{"compound": "alpha-arsenic telluride", "space_group": "C2/m", "system": "phosphorus at an interstitial site", "method": "r2SCAN+rVV10", "remark": "this charge state isn't settled", "shortest P–Te bond length, q = +3 [Å]": 2.45, "shortest P–As bond length, q = -1 [Å]": 2.40}
{"compound": "tellurantimony (antimony telluride)", "system": "phosphorus at an interstitial site", "method": "DFT-HSE06", "shortest P–Te bond length, q = -1 [Å]": 2.41}